{"compound": "a free-standing (112) film of 8 cation layers cut from tetragonal (P42/nmc) ZrO2", "system": "indexed on a 3.6 × 3.6 × 5.2 Å cell, with 1 × (3 O replaced by 2 N) on each face per 37 Å² cell", "method": "r2SCAN+rVV10", "remark": "not checked against measurements; it may have no barrier to the lower form; only metastable", "mean bond length of O bound to 3 cations (at the face with the lower vacuum level) [Å]": 2.16, "mean Bader charge of O bound to 3 cations (at the face with the lower vacuum level) [e]": -1.34}